Simulation summary

Bi2Te3-type In2Te3, +4.5% strain along [11-20], no Poisson relaxation | r²SCAN+D3(BJ)-ATM+SOC | density of states within about 0.2 eV of the Fermi level: 0.259 states/eV per atom
CdAs2 [I4_122], pressurized to 4.5 GPa | GGA-PBEsol | elastic constant C33: 121.1 GPa | elastic constant C44: 35.23 GPa | Poisson's ratio (Hill average): 0.383
BeHg2Te3 [P3m1] | evGW@r²SCAN | calculated smallest direct gap: 0.638 eV
Li4HF3 [Pm-3m] | LDA (remark: without LO-TO splitting) | highest zone-center phonon: 1004 cm⁻¹
CuAgAl2Te4 [I-4] | r²SCAN | density: 5.270 g/cm³ | mean distance to the nearest neighbour: 2.631 Å | lattice constant a: 6.187 Å | lattice constant c: 12.12 Å | mean distance from Ag to its 4 nearest neighbours: 2.767 Å | mean distance from Cu to its 4 nearest neighbours: 2.601 Å
MgCd4S2Se3 [R3m] | HSE | calculated band gap: 1.73 eV
PtTe [R-3m], (0001)-plane biaxial strain: +1.6%, cell clamped out of plane | LDA (VWN) | density of states within about 0.2 eV of the Fermi level: 0.475 states/eV per atom | mean Fermi velocity: 7.691 10⁵ m/s
Ba2AlGa3O8 [P1] | r²SCAN | mean electronic relative permittivity: 3.121 | long-wavelength refractive index (mean over directions): 1.766